At the DFT (r2SCAN) level, the (013) face of orthorhombic NbRhSi in Pnma, no. 62 shows a specific surface energy of 2.64 J/m^2.

According to r2SCANh, orthorhombic hafnium carbodiimide in Pbcn, no. 60 has a net magnetic moment μ of 0.00 μ_B/atom.

At the the study of doping limits (r2SCAN+rVV10, against HSE06's band edges) level, rhombohedral PbGeS2 in R3m, no. 160 shows a p-type dopability limit above the valence band edge of -0.20 eV and an n-type pinning energy below the CBM of 0.33 eV.

According to a search for surface states (r2SCAN), rhombohedral CaSn(BO3)2 in R-3, no. 148 (face: (1 0 4), atoms: as cut) has a calculated total extent of surface states into the band gap of 3.06 eV, a calculated in-gap extent of occupied surface states above the bulk VBM of 1.41 eV and a calculated energy depth to which empty surface states extend into the bandgap of 1.66 eV.

According to DFT-PBEsol, Hf2GeN in P63/mmc has a K0 of 183 GPa.

According to G₀W₀@r2SCAN, Sm3NS3 in Pnma (remark: 4f levels left out) has a minimum direct band gap Eg (G0W0 on r2SCAN) of 2.50 eV and a minimum direct gap minus fundamental gap from G0W0 on top of r2SCAN of 0.00 eV.

At the DFT (r2SCAN) level, orthorhombic Ta2Ge in Pnma, no. 62 shows a modulus of rigidity of 108 GPa and a modulus of elasticity of 278 GPa.

According to r2SCAN+rVV10, orthorhombic Sc2ZnS in Cmcm, no. 63 has a K0 of 94 GPa.

At the DFT-PBEsol level, orthorhombic CeCoAl4 in Pmma, no. 51 shows a modulus of rigidity of 69 GPa and a modulus of elasticity of 167 GPa.

According to hybrid DFT (HSE06), monoclinic Ag2HgGeTe2S2 in C2, no. 5 has a calculated minimum direct energy gap of 0.86 eV and a calculated band-gap energy (incl. SOC) of 0.72 eV.

According to DFT (r2SCAN), the (10-12) face of Hf2AlN MAX phase has a specific surface energy of 1.99 J/m^2.

According to HSE06, as a correction to r2SCAN+rVV10, the (001) surface of CuHg2AlSe4 in I-42m (against: water) has a HSE06-calculated ionization energy (IE) of 5.42 eV and an electron affinity χ calculated with HSE06 of 4.55 eV.

According to r2SCAN+rVV10, interstitial C in Y3As2Te in P-3m1 (remark: sensitive to the k-mesh) has a C–host binding energy for a single guest atom of -2.62 eV.

According to DFT (r2SCAN), a fluorine interstitial defect in γ-Ba4Ta2O9 in P6_3/m, no. 176 has a change in cell volume induced by one extra fluorine atom of -16.8 Å³ and a ΔM_tot of the cell on adding one F atom of 1 μB.

At the DFT (r2SCAN) level, tetragonal FeCo5Ga4 in P4/mmm, no. 123 shows a modulus of rigidity of 96 GPa and a modulus of elasticity of 246 GPa.

At the r2SCAN+rVV10 level, Ta4BTe8 in Pbam shows a heat of formation of -0.47 eV atom⁻¹.

At the the study of a defect in DD-RSH-CAM (with r2SCAN's lattice and size correction) level, interstitial H in Ag2In2SiS6 in Cc shows a defect acceptor level above the VBM (DD-RSH-CAM) of 2.33 eV, a DD-RSH-CAM depth of the defect's deepest level from the nearer band edge of 0.45 eV, an interstitial H donor level below the CBM (DD-RSH-CAM) of 0.45 eV and a DD-RSH-CAM defect formation energy of the +1 hydrogen interstitial at the valence band edge (relative to gaseous H2) of -0.35 eV.

According to DFT (r2SCAN), orthorhombic BaLu2O4 in Cmcm, no. 63 has a net magnetic moment μ of 0.00 μ_B/atom.

At the DFT (r2SCAN) level, orthorhombic Cd2BeO3 in Cmc2_1, no. 36 shows a calculated band gap of 1.18 eV.

At the r2SCAN+rVV10 level, trigonal PbBi8Ge7Se20 in P3m1, no. 156 shows a heat of formation of -0.34 eV atom⁻¹.

At the r2SCAN+rVV10 level, the (105) face of tetragonal Sc5Ga2Sb in I4/mcm, no. 140 shows a specific surface energy of 1.36 J/m^2.

At the r2SCAN+rVV10 level, RhGeTe in Pbca shows a heat of formation of -0.54 eV atom⁻¹.

At the DFT (r2SCAN) level, FeRh5Ga4 in R-3m shows a surface energy weighted by Wulff facet area fractions of 1.65 J/m^2, a flatness of the equilibrium crystal shape of 1.02, an elongation of the Wulff polyhedron of 1, a sphericity of the Wulff shape of 0.93 and a ΔEf (5 nm particle) of -0.481 eV atom⁻¹.

At the DFT (r2SCAN) level, the (11-20) surface of Pd2CdIn2 in P-3m1 (remark: on (11−20), S next to Cd, H to Pd) shows a r2SCAN H2S* dissociation barrier of 0.26 eV and a transition-state energy ETS for dissociative adsorption of H2S (r²SCAN) of -0.022 eV.